DFT results

Tl2S5 (P212121)
functional: r2SCAN+rVV10 shifted to the HSE06 gap
calculated E_onset − Eg: 0.16 eV
E_onset (direct absorption, α = 10/μm): 2.68 eV
direct-transition absorption coefficient α(589 nm): 0.00 per μm
theoretical maximum power conversion efficiency of a 0.5 μm thick solar cell from direct absorption: 10.6 %

V5P2N (Pbam)
functional: r2SCAN
DOS(EF): 0.49 per eV per atom